DFT results

1. Pd$_3$Mn$_2$O$_8$ in C2/m, #12, at 600 K: r²SCAN+U cubic forces at classical thermal displacements percent of harmonic 21, four phonon percent of heat carrying phonons scattering 8, tunnelling percent of conductivity 6
2. RbK3Au2As2 in Pm, at 300 K: r²SCAN+rVV10 cubic forces at classical thermal displacements percent of harmonic 28, four phonon percent of heat carrying phonons scattering 13, tunnelling percent of conductivity 12
3. cobalt thiogallate (CoGa$_2$S$_4$) in I$\bar{4}$2m, #121, at 600 K: r2SCAN meta-GGA cubic forces at classical thermal displacements percent of harmonic 25, four phonon percent of heat carrying phonons scattering 12, tunnelling percent of conductivity 2
4. PtCa$_2$N$_2$ in I4/mmm, #139, at 300 K: r2SCAN meta-GGA cubic forces at classical thermal displacements percent of harmonic 20, four phonon percent of heat carrying phonons scattering 5, tunnelling percent of conductivity 1
5. AgLaBaSe$_2$S in Cmcm, #63, at 600 K: r²SCAN+rVV10 cubic forces at classical thermal displacements percent of harmonic 29, four phonon percent of heat carrying phonons scattering 18, tunnelling percent of conductivity 13
6. β-Al$_9$Mn$_3$Si, at 600 K: r2SCAN meta-GGA cubic forces at classical thermal displacements percent of harmonic 21, four phonon percent of heat carrying phonons scattering 10, tunnelling percent of conductivity 16
7. VTiO$_3$ in R$\bar{3}$, #148, at 300 K: r²SCAN+U cubic forces at classical thermal displacements percent of harmonic 16, four phonon percent of heat carrying phonons scattering 3, tunnelling percent of conductivity 2
8. Na$_2$Y$_2$O$_7$B$_2$ in P2$_1$/c, #14, at 300 K: r2SCAN meta-GGA cubic forces at classical thermal displacements percent of harmonic 14, four phonon percent of heat carrying phonons scattering 18, tunnelling percent of conductivity 42
9. Ba2CaFeO6 in Fm-3m, at 600 K: r²SCAN+U cubic forces at classical thermal displacements percent of harmonic 27, four phonon percent of heat carrying phonons scattering 18, tunnelling percent of conductivity 14
10. Pt$_3$ZnO$_6$ in Cmmm, #65, at 300 K: r2SCAN meta-GGA cubic forces at classical thermal displacements percent of harmonic 12, four phonon percent of heat carrying phonons scattering 11, tunnelling percent of conductivity 1
11. chalcopyrite CdSiAs2 in I-42d, at 600 K: r2SCAN meta-GGA cubic forces at classical thermal displacements percent of harmonic 25, four phonon percent of heat carrying phonons scattering 24, tunnelling percent of conductivity 4
12. SnPdSe$_3$ in C2/m, #12, at 600 K: r²SCAN+rVV10 cubic forces at classical thermal displacements percent of harmonic 26, four phonon percent of heat carrying phonons scattering 27, tunnelling percent of conductivity 4